gaseous SnH2(CO)⁺, doublet, cation of: carbonyldihydridotin by ωB97X-D3(BJ) → distance between the central Sn atom and a coordinating H atom 1.700 Å, Sn-C internuclear distance 2.401 Å, angle subtended at Sn by C and H 94 degrees, angle H-Sn-H 121 degrees